compound & system & method & remark & result \\
\hline
Al–Y co-doped polar o-phase Hf$_{0.5}$Zr$_{0.5}$O$_{2}$ (Pca2_1) with Al on 6.25% and Y on 6.25% of cation sites, compensated by vacancies on 3.12% of O sites & stress-free, one quasi-random Hf14Zr14Al2Y2O62 cell & r2SCAN+rVV10 & - & average effective coordination number of Y 6.2; mean Y bond length 2.262 Å; average effective coordination number of O 3.3; mean O bond length 2.116 Å \\
vacancy-compensated Y-doped Pca2₁ HfO$_{2}$, Y on 6.25% of cation sites and vacancies on 1.56% of O sites & (111) film at 0% biaxial strain, one quasi-random Hf30Y2O63 cell & r2SCAN+rVV10 & - & average effective coordination number of Y 6.4; mean Y bond length 2.255 Å; average effective coordination number of Hf 6.7; mean Hf bond length 2.130 Å; average effective coordination number of O 3.4; mean O bond length 2.133 Å \\
tetragonal (P42/nmc) ZrO2 with Y on 6.25% of the cation sites, Gd on 6.25% of the cation sites and compensating vacancies on 3.12% of the O sites & stress-free, one quasi-random Zr28Y2Gd2O62 cell & r2SCAN+rVV10 & - & average effective coordination number of Y 7.6; mean Y bond length 2.312 Å; average effective coordination number of Zr 6.7; mean Zr bond length 2.154 Å; average effective coordination number of Gd 7.9; mean Gd bond length 2.376 Å \\
antipolar orthorhombic (Pbca) HfO2 with Y on 12.5% of the cation sites and Ta on 12.5% of the cation sites & stress-free, one quasi-random Hf24Y4Ta4O64 cell & r2SCAN+rVV10 & - & average effective coordination number of Y 6.8; mean Y bond length 2.254 Å; average effective coordination number of Hf 6.8; mean Hf bond length 2.136 Å; average effective coordination number of Ta 6.7; mean Ta bond length 2.048 Å \\
Hf$_{0.5}$Zr$_{0.5}$O$_{2}$:Y,Ga (antipolar Pbca, Y = 6.25% of cations, Ga = 6.25% of cations, compensating V_O = 3.12% of O sites) & stress-free, one quasi-random Hf14Zr14Y2Ga2O62 cell & r2SCAN+rVV10 & - & average effective coordination number of Y 6.8; mean Y bond length 2.285 Å; average effective coordination number of Hf 6.7; mean Hf bond length 2.129 Å; average effective coordination number of Zr 6.5; mean Zr bond length 2.134 Å \\
monoclinic Hf$_{0.5}$Zr$_{0.5}$O$_{2}$, space group P21/c, doped with yttrium (6.25% of cation sites) and containing 1.56% compensating oxygen vacancies & clamped to the polar phase's (001) plane at +1% biaxial strain, in its own lowest orientation, one quasi-random Hf15Zr15Y2O63 cell & r2SCAN+rVV10 & - & average effective coordination number of Y 6.8; mean Y bond length 2.273 Å; average effective coordination number of Hf 6.6; mean Hf bond length 2.130 Å; average effective coordination number of Zr 6.6; mean Zr bond length 2.144 Å \\
Pbcn-phase HfO$_{2}$ supercell with 6.25 Y and 3.12 Ce substituents per 100 cation sites and 1.56 charge-compensating vacancies per 100 O sites & stress-free, one quasi-random Hf29Y2CeO63 cell & r2SCAN+rVV10 & - & average effective coordination number of Y 6.0; mean Y bond length 2.270 Å; average effective coordination number of Hf 5.7; mean Hf bond length 2.077 Å; average effective coordination number of Ce 6.3; mean Ce bond length 2.272 Å \\
Y-doped t-Hf$_{0.5}$Zr$_{0.5}$O$_{2}$ (P42/nmc) with 6.25% cation substitution, 1.56% charge-compensating and 1.56% uncompensated O vacancies per O site & stress-free, one quasi-random Hf15Zr15Y2O62 cell & r2SCAN+rVV10 & - & average effective coordination number of Y 7.7; mean Y bond length 2.316 Å; average effective coordination number of Hf 6.6; mean Hf bond length 2.136 Å; average effective coordination number of Zr 6.7; mean Zr bond length 2.162 Å \\
monoclinic ZrO$_{2}$, space group P21/c, doped with yttrium (6.25% of cation sites) and containing 1.56% compensating oxygen vacancies & clamped to the polar phase's (001) plane at +1% biaxial strain, in its own lowest orientation, one quasi-random Zr30Y2O63 cell & r2SCAN+rVV10 & - & average effective coordination number of Y 6.8; mean Y bond length 2.277 Å; average effective coordination number of Zr 6.6; mean Zr bond length 2.145 Å; average effective coordination number of O 3.4; mean O bond length 2.151 Å \\
polar orthorhombic (Pca21) ZrO2 with Y on 3.12% of the cation sites and F on 1.56% of the anion sites & stress-free, one quasi-random Zr31YO63F cell & r2SCAN+rVV10 & - & average effective coordination number of Y 6.9; mean Y bond length 2.250 Å; average effective coordination number of Zr 6.7; mean Zr bond length 2.147 Å; average effective coordination number of O 3.4; mean O bond length 2.147 Å \\
Y–Ti co-doped polar o-phase Hf$_{0.5}$Zr$_{0.5}$O$_{2}$ (Pca2_1) with Y on 6.25% and Ti on 3.12% of cation sites, compensated by vacancies on 1.56% of O sites & stress-free, one quasi-random Zr15Hf14Y2TiO63 cell & r2SCAN+rVV10 & - & average effective coordination number of Y 6.8; mean Y bond length 2.270 Å; average effective coordination number of Hf 6.7; mean Hf bond length 2.129 Å; average effective coordination number of Zr 6.7; mean Zr bond length 2.144 Å \\
Hf$_{0.5}$Zr$_{0.5}$O$_{2}$:Y,Ta (6.25 and 6.25 cat%, respectively) in the monoclinic P21/c phase & clamped to the polar phase's (001) plane at +2% biaxial strain, in its own lowest orientation, one quasi-random Hf14Zr14Y2Ta2O64 cell & r2SCAN+rVV10 & - & average effective coordination number of Y 6.7; mean Y bond length 2.248 Å; average effective coordination number of Hf 6.6; mean Hf bond length 2.125 Å; average effective coordination number of Zr 6.7; mean Zr bond length 2.139 Å \\
antipolar orthorhombic (Pbca) ZrO2 with Y on 6.25% of the cation sites, Ti on 3.12% of the cation sites and compensating vacancies on 1.56% of the O sites & stress-free, one quasi-random Zr29Y2TiO63 cell & r2SCAN+rVV10 & - & average effective coordination number of Y 6.8; mean Y bond length 2.272 Å; average effective coordination number of Zr 6.7; mean Zr bond length 2.144 Å; average effective coordination number of Ti 5.5; mean Ti bond length 1.966 Å \\
perovskite-type CaTiO$_{3}$ in which yttrium replaces 4 of the calcium atoms and aluminum replaces 4 of the titanium atoms in 8 formula units & one quasi-random cell, stress-free, space group P1 & r2SCAN+rVV10 & not checked against measurements & effective CN of Y atoms 7.7; greatest distance of any Y atom from its ideal site 0.35 Å; mean titanium–ligand distance 1.943 Å; minimum bond length around Ti 1.886 Å; effective CN of Ti atoms 6; greatest distance of any Ti atom from its ideal site 0.06 Å \\
monoclinic (P21/c) Hf0.5Zr0.5O2 with La on 3.12% of the cation sites, Y on 3.12% of the cation sites and compensating vacancies on 1.56% of the O sites & stress-free, one quasi-random Hf15Zr15LaYO63 cell & r2SCAN+rVV10 & - & average effective coordination number of Y 6.8; mean Y bond length 2.255 Å; average effective coordination number of O 3.4; mean O bond length 2.139 Å \\
Y,Ta co-doped antipolar orthorhombic Pbca ZrO$_{2}$ with 6.25% Y and 6.25% Ta on the cation sites & clamped to the polar phase's (001) plane at -2% biaxial strain, in its own lowest orientation, one quasi-random Zr28Y2Ta2O64 cell & r2SCAN+rVV10 & - & average effective coordination number of Y 6.8; mean Y bond length 2.267 Å; average effective coordination number of Zr 6.8; mean Zr bond length 2.149 Å; average effective coordination number of Ta 6.7; mean Ta bond length 2.053 Å \\